DFT results

compound, symmetry, system, theory, remark, bulk elastic modulus [GPa], lab value
Ti2WNiSi4, Pm, -, PET-OMat-S (machine-learned potential), -, 163, -
lead iron tin oxide (PbFe2SnO6), R3, -, PET-OMat-S (machine-learned potential), -, 128, -
lead tin hafnium oxide (Pb2SnHfO6), R3m, -, SevenNet-l3i5 (machine-learned potential), -, 119, -
elpasolite Cs2NaLaCl6, -, -, PET-MAD-S 1.6 (machine-learned potential), -, 20, -
Al2AsSb, P-4m2, -, PBE+D3, -, 60, -
InBPSb, Pmm2, -, SevenNet-l3i5 (machine-learned potential), doubtful: the cell is unstable against strain in DFT, 71, -
PtNiSi, F-43m, -, DFT (PBEsol), -, 209, -
GaAlPSb, P3m1, -, MACE-MPA-0 (machine-learned potential), -, 69, -
MoAg intermetallic, P-6m2, -, MACE-MPA-0 (machine-learned potential), -, 152, -
gallium indium antimonide (Ga2InSb3), P3m1, -, DFT (PBEsol), -, 49, -
molybdenum boride (Mo3B), Cmcm, -, DFT (PBE), -, 272, -
SiGe, P63/mmc, -, SevenNet-l3i5 (machine-learned potential), -, 88, -
Zn2HfSiO6, R3, -, SevenNet-0 (machine-learned potential), -, 224, -
scandium indium yttrium nitride (Sc2InYN4), P4/mmm, -, DFT (PBEsol), -, 189, -
potassium tantalum vanadium oxide (K2TaVO6), Amm2, -, MACE-MPA-0 (machine-learned potential), -, 88, -
copper indium aluminum oxide (CuIn2Al3O8), Cm, -, MACE-MPA-0 (machine-learned potential), -, 158, -
Cu, Fm-3m, -, DFT (PBE), -, 135, bulk modulus = 133 GPa (fcc)
Co2PdNi intermetallic, Cmmm, -, MACE-MPA-0 (machine-learned potential), -, 195, -
WMoRu2Co4 intermetallic, Amm2, -, PET-OMat-S (machine-learned potential), -, 255, -
AlNbO4, I-4m2, on the lattice of ScNbO4, DFT (PBEsol), -, 104, -
MoMnHgAl9 intermetallic, P-6m2, -, MACE-MPA-0 (machine-learned potential), -, 54, -
lanthanum boride (LaB6), Pm-3m, -, DFT (PBEsol), -, 181, bulk modulus = 173 GPa (CaB6 type)
Ge5C3, P-43m, -, DFT (PBEsol), -, 135, -
Sn2Ge3Pb3, P3m1, -, DFT (PBE), -, 35, -
B2NP, P3m1, -, r2SCAN meta-GGA, -, 226, -
potassium lithium gold oxide (KLi2AuO2), I4mm, -, DFT (PBE), -, 53, -
scandium lanthanum aluminum oxide (Sc2LaAlO6), R3, -, MACE-MPA-0 (machine-learned potential), -, 148, -
1T-PtS2, -, -, optB88-vdW, -, 54, -
SnGeO4, Cmmm, -, PET-OMat-S (machine-learned potential), -, 186, -
rock-salt SnTe, -, -, r2SCAN meta-GGA, -, 44, "bulk modulus = 43.5 GPa (cubic, 300 K)"
rutile MnF2, P42/mnm, -, r2SCAN meta-GGA, -, 101, bulk modulus = 88.3 GPa (ultrasonics)
InB3P4, P-43m, on the lattice of GaB3P4, AM05, -, 166, -